First-principles data

According to rev-vdW-DF2, ScGe2BiSe5 (space group P3m1) (-1% biaxial strain in the (0001) plane) (remark: doubtful: the average over energy may be far from the value at the Fermi level itself, and can even change the other way) has a density of states within about 0.2 eV of the Fermi energy of 0.240 states/eV per atom.

At the PBEsol level, ZrTmSb (space group I4/mmm, No. 139) (+3.6% strain along the [110] axis, no transverse cell relaxation) shows a density of states within about 0.2 eV of the Fermi energy of 3.745 states/eV per atom, a spin polarisation near the Fermi level of -74.59 %, a maximum site-projected spin moment of 1.281 μ_B, an elastic strain energy of 11.22 meV atom⁻¹ and an applied uniaxial stress (σ > 0 for tension) of 4.177 GPa.